First-principles data

Compound  Symmetry  Case  Functional  Result
Nd5Sb3  P63/mcm  -  DFT (r2SCAN)  plasma energy in r2SCAN 2.80 eV; resistivity at 300 K of a square wire 8 nm wide in r2SCAN 47.1 μΩ cm; phonon-limited resistivity at 77 K by Ziman's formula in r2SCAN 14.43 μΩ cm; Drude lifetime of the electrons at 300 K in r2SCAN 8.9 fs; rise of the phonon-limited resistivity with temperature at 300 K in r2SCAN 0.345 % per K; ratio of the highest to the lowest resistivity by direction in r2SCAN 2.90
In4SbSe3  I4/mmm  -  the bands' velocities (r²SCAN, with PBEsol's spin-orbit correction)  plasma energy in r2SCAN 5.43 eV
Ho3Ni6In2  Im-3m  -  DFT (r2SCAN)  plasma energy in r2SCAN 2.20 eV; resistivity at 300 K of a square wire 8 nm wide in r2SCAN 123.9 μΩ cm; phonon-limited resistivity at 77 K by Ziman's formula in r2SCAN 16.71 μΩ cm; Drude lifetime of the electrons at 300 K 11.3 fs; rise of the phonon-limited resistivity with temperature at 300 K in r2SCAN 0.350 % per K; ratio of the highest to the lowest resistivity by direction in r2SCAN 1.00
SrSn4  Cmcm  -  the bands' velocities (r²SCAN, with PBEsol's spin-orbit correction)  plasma energy in r2SCAN 4.98 eV
Sr2Pd4Tl3  Cmce  -  DFT (r2SCAN)  plasma energy in r2SCAN 3.69 eV; resistivity at 300 K of a square wire 8 nm wide in r2SCAN 55.5 μΩ cm; phonon-limited resistivity at 77 K by Ziman's formula in r2SCAN 9.76 μΩ cm; Drude lifetime of the electrons at 300 K in r2SCAN 8.3 fs; rise of the phonon-limited resistivity with temperature at 300 K in r2SCAN 0.340 % per K; ratio of the highest to the lowest resistivity by direction 1.29
Er4Rh7Ge6  Im-3m  -  DFT (r2SCAN)  plasma energy in r2SCAN 2.89 eV; resistivity at 300 K of a square wire 8 nm wide in r2SCAN 71.5 μΩ cm; phonon-limited resistivity at 77 K by Ziman's formula in r2SCAN 7.63 μΩ cm; Drude lifetime of the electrons at 300 K in r2SCAN 12.1 fs; rise of the phonon-limited resistivity with temperature at 300 K in r2SCAN 0.361 % per K; ratio of the highest to the lowest resistivity by direction in r2SCAN 1.00
La4Ir2I3  P-3m1  -  DFT (r2SCAN)  plasma energy in r2SCAN 2.07 eV; resistivity at 300 K of a square wire 8 nm wide in r2SCAN 120.6 μΩ cm; phonon-limited resistivity at 77 K by Ziman's formula in r2SCAN 35.07 μΩ cm; Drude lifetime of the electrons at 300 K in r2SCAN 7.3 fs; rise of the phonon-limited resistivity with temperature at 300 K in r2SCAN 0.340 % per K; ratio of the highest to the lowest resistivity by direction 72.35
SmZnGe  P63/mmc  -  DFT (r2SCAN)  plasma energy in r2SCAN 2.69 eV; resistivity at 300 K of a square wire 8 nm wide in r2SCAN 58.5 μΩ cm; phonon-limited resistivity at 77 K by Ziman's formula in r2SCAN 7.11 μΩ cm; Drude lifetime of the electrons at 300 K in r2SCAN 16.9 fs; rise of the phonon-limited resistivity with temperature at 300 K 0.353 % per K; ratio of the highest to the lowest resistivity by direction in r2SCAN 2.74
Y3As2Te  P-3m1  -  the bands' velocities (r²SCAN, with PBEsol's spin-orbit correction)  plasma energy in r2SCAN 3.41 eV
Tm4Ir7Ge6  Im-3m  -  DFT (r2SCAN)  plasma energy in r2SCAN 2.64 eV; resistivity at 300 K of a square wire 8 nm wide in r2SCAN 64.8 μΩ cm; phonon-limited resistivity at 77 K by Ziman's formula in r2SCAN 6.14 μΩ cm; Drude lifetime of the electrons at 300 K in r2SCAN 17.8 fs; rise of the phonon-limited resistivity with temperature at 300 K in r2SCAN 0.362 % per K; ratio of the highest to the lowest resistivity by direction in r2SCAN 1.00
CaCu2Al3  P6/mmm  -  DFT (r2SCAN)  plasma energy in r2SCAN 5.55 eV; resistivity at 300 K of a square wire 8 nm wide in r2SCAN 18.9 μΩ cm; phonon-limited resistivity at 77 K by Ziman's formula in r2SCAN 1.17 μΩ cm; Drude lifetime of the electrons at 300 K 18.0 fs; rise of the phonon-limited resistivity with temperature at 300 K in r2SCAN 0.381 % per K; ratio of the highest to the lowest resistivity by direction in r2SCAN 1.36
Nb8GaC4  C2/m  -  DFT (r2SCAN)  plasma energy in r2SCAN 2.80 eV; resistivity at 300 K of a square wire 8 nm wide in r2SCAN 65.3 μΩ cm; phonon-limited resistivity at 77 K by Ziman's formula in r2SCAN 9.32 μΩ cm; Drude lifetime of the electrons at 300 K in r2SCAN 8.1 fs; rise of the phonon-limited resistivity with temperature at 300 K 0.398 % per K; ratio of the highest to the lowest resistivity by direction in r2SCAN 2.18
PdSnSe2  Pmn21  -  the bands' velocities (r²SCAN, with PBEsol's spin-orbit correction)  plasma energy in r2SCAN 2.30 eV
TiPd2Al3  P4/mmm  -  DFT (r2SCAN)  plasma energy in r2SCAN 4.45 eV; resistivity at 300 K of a square wire 8 nm wide in r2SCAN 32.6 μΩ cm; phonon-limited resistivity at 77 K by Ziman's formula 2.58 μΩ cm; Drude lifetime of the electrons at 300 K in r2SCAN 13.9 fs; rise of the phonon-limited resistivity with temperature at 300 K in r2SCAN 0.373 % per K; ratio of the highest to the lowest resistivity by direction in r2SCAN 1.19
K2Pd2Sn  Immm  spin-orbit: if heavy  the bands' velocities (r²SCAN, with PBEsol's spin-orbit correction)  plasma energy in r2SCAN 4.27 eV
Y2Zr3Si4  P21/c  -  DFT (r2SCAN)  plasma energy in r2SCAN 2.14 eV; resistivity at 300 K of a square wire 8 nm wide in r2SCAN 95.1 μΩ cm; phonon-limited resistivity at 77 K by Ziman's formula in r2SCAN 9.34 μΩ cm; Drude lifetime of the electrons at 300 K in r2SCAN 13.7 fs; rise of the phonon-limited resistivity with temperature at 300 K in r2SCAN 0.383 % per K; ratio of the highest to the lowest resistivity by direction 1.22
Tb2PbN  P63/mmc  -  DFT (r2SCAN)  plasma energy in r2SCAN 3.89 eV; resistivity at 300 K of a square wire 8 nm wide in r2SCAN 34.0 μΩ cm; phonon-limited resistivity at 77 K by Ziman's formula in r2SCAN 4.70 μΩ cm; Drude lifetime of the electrons at 300 K in r2SCAN 12.1 fs; rise of the phonon-limited resistivity with temperature at 300 K 0.366 % per K; ratio of the highest to the lowest resistivity by direction in r2SCAN 6.03
ThZr4  I4/m  -  the bands' velocities (r²SCAN, with PBEsol's spin-orbit correction)  plasma energy in r2SCAN 3.58 eV
RuZn5  Immm  -  DFT (r2SCAN)  plasma energy in r2SCAN 4.34 eV; resistivity at 300 K of a square wire 8 nm wide in r2SCAN 25.5 μΩ cm; phonon-limited resistivity at 77 K by Ziman's formula in r2SCAN 3.82 μΩ cm; Drude lifetime of the electrons at 300 K in r2SCAN 11.6 fs; rise of the phonon-limited resistivity with temperature at 300 K in r2SCAN 0.355 % per K; ratio of the highest to the lowest resistivity by direction 3.48
SrCdIn  C2/m  -  DFT (r2SCAN)  plasma energy in r2SCAN 3.60 eV; resistivity at 300 K of a square wire 8 nm wide in r2SCAN 51.6 μΩ cm; phonon-limited resistivity at 77 K by Ziman's formula in r2SCAN 7.06 μΩ cm; Drude lifetime of the electrons at 300 K 11.46 fs; rise of the phonon-limited resistivity with temperature at 300 K in r2SCAN 0.342 % per K; ratio of the highest to the lowest resistivity by direction in r2SCAN 1.65
Lu5Pb3  P63/mcm  -  the bands' velocities (r²SCAN, with PBEsol's spin-orbit correction)  plasma energy in r2SCAN 1.69 eV
Pd8Au2Al  C2/m  -  DFT (r2SCAN)  plasma energy in r2SCAN 4.23 eV; resistivity at 300 K of a square wire 8 nm wide in r2SCAN 28.1 μΩ cm; phonon-limited resistivity at 77 K by Ziman's formula in r2SCAN 2.47 μΩ cm; Drude lifetime of the electrons at 300 K in r2SCAN 19.9 fs; rise of the phonon-limited resistivity with temperature at 300 K 0.353 % per K; ratio of the highest to the lowest resistivity by direction in r2SCAN 1.76
BaPtZn2  Cmcm  -  the bands' velocities (r²SCAN, with PBEsol's spin-orbit correction)  plasma energy in r2SCAN 3.83 eV
Heusler Cu2HfAl  -  -  the bands' velocities (r²SCAN, with PBEsol's spin-orbit correction)  plasma energy in r2SCAN 5.81 eV
Ni3PtGa4  R3  -  DFT (r2SCAN)  plasma energy in r2SCAN 3.15 eV; resistivity at 300 K of a square wire 8 nm wide in r2SCAN 44.5 μΩ cm; phonon-limited resistivity at 77 K by Ziman's formula 3.82 μΩ cm; Drude lifetime of the electrons at 300 K in r2SCAN 21.0 fs; rise of the phonon-limited resistivity with temperature at 300 K in r2SCAN 0.360 % per K; ratio of the highest to the lowest resistivity by direction in r2SCAN 1.04
Pr2Pd3Ge5  Ibam  -  DFT (r2SCAN)  plasma energy in r2SCAN 3.20 eV; resistivity at 300 K of a square wire 8 nm wide in r2SCAN 57.1 μΩ cm; phonon-limited resistivity at 77 K by Ziman's formula in r2SCAN 8.79 μΩ cm; Drude lifetime of the electrons at 300 K 10.0 fs; rise of the phonon-limited resistivity with temperature at 300 K in r2SCAN 0.352 % per K; ratio of the highest to the lowest resistivity by direction in r2SCAN 2.15
FeB-type hafnium monosilicide  -  -  the bands' velocities (r²SCAN, with PBEsol's spin-orbit correction)  plasma energy in r2SCAN 2.40 eV
NdMg3  Fm-3m  -  DFT (r2SCAN)  plasma energy in r2SCAN 4.38 eV; resistivity at 300 K of a square wire 8 nm wide in r2SCAN 36.4 μΩ cm; phonon-limited resistivity at 77 K by Ziman's formula in r2SCAN 3.50 μΩ cm; Drude lifetime of the electrons at 300 K in r2SCAN 13.2 fs; rise of the phonon-limited resistivity with temperature at 300 K in r2SCAN 0.356 % per K; ratio of the highest to the lowest resistivity by direction in r2SCAN 1.00
La2SbO  P4/nmm  -  DFT (r2SCAN)  plasma energy in r2SCAN 3.24 eV; resistivity at 300 K of a square wire 8 nm wide in r2SCAN 43.8 μΩ cm; phonon-limited resistivity at 77 K by Ziman's formula in r2SCAN 8.16 μΩ cm; Drude lifetime of the electrons at 300 K in r2SCAN 10.1 fs; rise of the phonon-limited resistivity with temperature at 300 K in r2SCAN 0.363 % per K; ratio of the highest to the lowest resistivity by direction in r2SCAN 7.97
MgIr2Be2  P4/mbm  -  the bands' velocities (r²SCAN, with PBEsol's spin-orbit correction)  plasma energy in r2SCAN 2.93 eV
LaCuSi  P63/mmc  -  DFT (r2SCAN)  plasma energy in r2SCAN 2.37 eV; resistivity at 300 K of a square wire 8 nm wide in r2SCAN 68.3 μΩ cm; phonon-limited resistivity at 77 K by Ziman's formula in r2SCAN 7.76 μΩ cm; Drude lifetime of the electrons at 300 K in r2SCAN 17.7 fs; rise of the phonon-limited resistivity with temperature at 300 K 0.364 % per K; ratio of the highest to the lowest resistivity by direction in r2SCAN 3.69
Hf3AlC2 MAX phase  P63/mmc  -  the bands' velocities (r²SCAN, with PBEsol's spin-orbit correction)  plasma energy in r2SCAN 3.56 eV